| formula | symmetry | case | theory | remark | result |
|---|---|---|---|---|---|
| monoclinic HfO2 | P21/c, #14 | defect pair of a nitrogen-for-oxygen substitution and a niobium-for-hafnium substitution, charge +1, spin 1/2, on the O site with 3 Hf at a mean 2.08 Å, about C1 symmetry, nucleus: Hf with 6 O at 2.04 to 2.24 Å and 1 N at 2.17 Å, 2.17 Å from the atom with the most spin | DD-PBE0 on HSE06 geometries | this charge is never the stable one | net spin on the atom (in its Voronoi cell) 0.002 electrons |
| theta-Al2O3 | - | defect pair of a hafnium-for-aluminum substitution and a silicon-for-aluminum substitution, charge +1, spin 1/2, on the Al site with 4 O at a mean 1.77 Å and the Al site with 6 O at a mean 1.93 Å, about Cs symmetry, nucleus: Si with 4 O at 1.63 to 1.66 Å, part of the defect, 3.23 Å from the atom with the most spin | hybrid DFT (HSE06) | this charge is never the stable one | net spin on the atom (in its Voronoi cell) 0.002 electrons; net s spin on the atom (in its PAW sphere) 0.001 electrons |
| diamond cubic Si | - | defect pair of a substitutional aluminum atom and a substitutional gold atom, charge 0, spin 1, about C3v symmetry, nucleus: Au with 3 Si at 2.42 Å and 1 Al at 2.56 Å, part of the defect and with the most spin | PBEsol on HSE06 geometries | the ground state is unsure | net spin on the atom (in its Voronoi cell) 0.254 electrons |
| 4H-SiC | - | rhodium-for-silicon substitution, 4H polytype, charge 0, spin 1/2, on the hexagonal site of Si, about Cs symmetry, nucleus: Rh with 4 C at 1.98 to 2.06 Å, part of the defect and with the most spin | r2SCAN on HSE06 geometries | - | net spin on the atom (in its Voronoi cell) 0.396 electrons |
| ordered Hf0.5Zr0.5O2 | Pc, #7 | defect pair of a tungsten-for-hafnium substitution and a native oxygen interstitial, polar orthorhombic phase, Hf and Zr in alternate (001) planes, charge -1, spin 1/2, about C1 symmetry, nucleus: W with 7 O at 1.85 to 2.24 Å, part of the defect and with the most spin | r2SCAN on HSE06 geometries | - | net spin on the atom (in its Voronoi cell) 0.744 electrons |
| zinc-blende Si0.5Ge0.5 | - | palladium-for-silicon substitution, an ordered alloy, charge +1, spin 1/2, about C3v symmetry, nucleus: Ge with 4 Si at 2.40 Å, 3.86 Å from the atom with the most spin, mean of 3 alike | r2SCAN on HSE06 geometries | sensitive to the k-mesh | net spin on the atom (in its Voronoi cell) 0.030 electrons |